First-principles data

r2SCAN gives L21 Pd$_2$MnIn a calculated band gap of 0.00 eV. r2SCAN+rVV10 gives the Mg-Pt compound Mg$_3$Pt$_5$ (Cmmm) a calculated band gap of 0.00 eV. an optimally tuned hybrid with spin-orbit coupling gives layered antiperovskite Li7O2Br3 (I4/mmm) a calculated band gap of 7.23 eV. HSE06 gives vacancy-ordered double perovskite K$_2$TiCl$_6$ (Fm-3m) a calculated band gap of 3.39 eV. DD-RSH-CAM with spin-orbit coupling predicts that the calcium cadmium oxide CaCd$_4$O$_5$ (P-6m2) has a calculated band gap of 2.11 eV. HSE06 gives RuPS (P2$_1$/c) a calculated band gap of 1.25 eV. HSE06 gives the mercury gallium selenide HgGa$_2$Se$_2$ (R-3m) a calculated band gap of 1.73 eV. HSE06 gives Y2Be2GeO7 (P-421m) a calculated band gap of 6.41 eV. HSE06 gives thortveitite-type Mg$_2$As$_2$O$_7$ a calculated band gap of 5.52 eV. r2SCANh gives Ca32Ti7SnN32 (P1) a calculated band gap of 2.46 eV. an optimally tuned hybrid with spin-orbit coupling gives hexagonal ZnTiO$_3$ a calculated band gap of 5.08 eV. When it is measured, the band gap is 3.06 eV. r2SCAN0 predicts that the strontium hafnium zirconium oxide Sr$_8$HfZr$_7$O$_{24}$ (P-1) has a calculated band gap of 6.55 eV. DD-RSH-CAM with spin-orbit coupling predicts that Al2SbP (I-42d) has a calculated band gap of 1.79 eV. HSEsol gives In$_{15}$GaTe$_8$Se$_{16}$ (Cm) a calculated band gap of 2.19 eV. HSE06 predicts that Hg5Ga2Se8 (I-4m2) has a calculated band gap of 0.89 eV. DD-r2SCANH with spin-orbit coupling gives the aluminum tantalum bromide AlTaBr$_8$ (Cmcm) a calculated band gap of 3.98 eV.